{"formula": "Hf4PtAl", "sg": "I422, tetragonal", "xc": "r²SCAN", "imaginary part of the interband dielectric function at 3 eV": 14, "imaginary part of the interband dielectric function at 5 eV": 7.3}
{"formula": "VFeNiPt", "sg": "I-4m2, tetragonal", "xc": "r²SCAN", "imaginary part of the interband dielectric function at 3 eV": 23, "imaginary part of the interband dielectric function at 5 eV": 7.2}
{"formula": "Ca5Ir19P12", "sg": "P-62m, hexagonal", "xc": "r²SCAN", "imaginary part of the interband dielectric function at 0.5 eV": 42, "imaginary part of the interband dielectric function at 0.75 eV": 38, "imaginary part of the interband dielectric function at 1 eV": 28, "imaginary part of the interband dielectric function at 1.25 eV": 24, "imaginary part of the interband dielectric function at 1.5 eV": 20, "imaginary part of the interband dielectric function at 2 eV": 17}
{"formula": "Ba2BiO4", "sg": "I4/mmm, tetragonal", "xc": "r²SCAN", "imaginary part of the interband dielectric function at 3 eV": 1.6, "imaginary part of the interband dielectric function at 5 eV": 3.7}
{"formula": "Rh2PtAl", "sg": "Cmmm, orthorhombic", "xc": "r²SCAN", "imaginary part of the interband dielectric function at 3 eV": 12, "imaginary part of the interband dielectric function at 5 eV": 5.5}
{"formula": "Y2NiGa10", "sg": "I4/mmm, tetragonal", "xc": "r²SCAN", "imaginary part of the interband dielectric function at 0.5 eV": 99, "imaginary part of the interband dielectric function at 0.75 eV": 57, "imaginary part of the interband dielectric function at 1 eV": 27, "imaginary part of the interband dielectric function at 1.25 eV": 27, "imaginary part of the interband dielectric function at 1.5 eV": 30, "imaginary part of the interband dielectric function at 2 eV": 36}
{"formula": "Mg4Ag4Ga3", "sg": "C2/m", "xc": "r²SCAN", "imaginary part of the interband dielectric function at 3 eV": 9.6, "imaginary part of the interband dielectric function at 5 eV": 2.6}
{"formula": "TiV2Mo3B4", "sg": "Amm2, orthorhombic", "xc": "r²SCAN", "imaginary part of the interband dielectric function at 3 eV": 20, "imaginary part of the interband dielectric function at 5 eV": 14}
{"formula": "NiAuZn6", "sg": "C2/m, monoclinic", "xc": "r²SCAN", "imaginary part of the interband dielectric function at 3 eV": 17, "imaginary part of the interband dielectric function at 5 eV": 4.9}
{"formula": "YAgHgCd", "sg": "F-43m", "xc": "r²SCAN", "imaginary part of the interband dielectric function at 0.5 eV": 20, "imaginary part of the interband dielectric function at 0.75 eV": 35, "imaginary part of the interband dielectric function at 1 eV": 33, "imaginary part of the interband dielectric function at 1.25 eV": 28, "imaginary part of the interband dielectric function at 1.5 eV": 33, "imaginary part of the interband dielectric function at 2 eV": 12}
{"formula": "Sc2MoAl3", "sg": "R-3m, rhombohedral", "xc": "r²SCAN", "imaginary part of the interband dielectric function at 0.5 eV": 47, "imaginary part of the interband dielectric function at 0.75 eV": 30, "imaginary part of the interband dielectric function at 1 eV": 26, "imaginary part of the interband dielectric function at 1.25 eV": 22, "imaginary part of the interband dielectric function at 1.5 eV": 21, "imaginary part of the interband dielectric function at 2 eV": 18}
{"formula": "Y6GaP2Se3", "sg": "C2/m", "xc": "r²SCAN", "imaginary part of the interband dielectric function at 0.5 eV": 23, "imaginary part of the interband dielectric function at 0.75 eV": 12, "imaginary part of the interband dielectric function at 1 eV": 12, "imaginary part of the interband dielectric function at 1.25 eV": 12, "imaginary part of the interband dielectric function at 1.5 eV": 9.1, "imaginary part of the interband dielectric function at 2 eV": 5.8}